First-principles data

1. monoclinic C2H3Cd2N3O5S [C2/c]: DFT-HSE06 calculated smallest direct band-gap energy E_g,dir 5.40 eV, calculated fundamental gap including spin–orbit effects 5.40 eV
2. triclinic C22H24O6S2 [P-1]: r²SCAN+rVV10 calculated smallest direct band-gap energy E_g,dir 3.53 eV
3. Rb3VO2S2 [Fmm2]: DFT-HSE06 calculated smallest direct band-gap energy E_g,dir 3.32 eV, calculated fundamental gap including spin–orbit effects 3.26 eV
4. RbLiN2H4S2O6 [P-1]: DFT-r2SCAN calculated smallest direct band-gap energy E_g,dir 6.14 eV
5. tetragonal UCs2SBr5 [I4mm]: DFT-HSE06 calculated smallest direct band-gap energy E_g,dir 2.88 eV
6. rhombohedral PbCsAs [R3m]: r²SCAN+rVV10 calculated smallest direct band-gap energy E_g,dir 0.82 eV, calculated fundamental gap including spin–orbit effects 0.40 eV
7. orthorhombic AcBrF2 [Cmcm]: DFT-r2SCAN calculated smallest direct band-gap energy E_g,dir 5.61 eV, calculated fundamental gap including spin–orbit effects 5.56 eV
8. orthorhombic Cr2BaH6 [Cmmm]: DFT-r2SCAN calculated smallest direct band-gap energy E_g,dir 0.29 eV
9. monoclinic PdCu2K2Br6 [C2/m]: DFT-HSE06 calculated smallest direct band-gap energy E_g,dir 1.81 eV, calculated fundamental gap including spin–orbit effects 1.66 eV
10. orthorhombic Mn4Ac2Ba2O11 [Cmmm]: DFT-HSE06 calculated smallest direct band-gap energy E_g,dir 2.36 eV, calculated fundamental gap including spin–orbit effects 1.50 eV
11. cubic BiNa2K [Fm-3m]: r²SCAN+rVV10 calculated smallest direct band-gap energy E_g,dir 0.60 eV, calculated fundamental gap including spin–orbit effects 0.11 eV
12. monoclinic SnPuBr6 [C2/m]: DFT-HSE06 calculated smallest direct band-gap energy E_g,dir 0.61 eV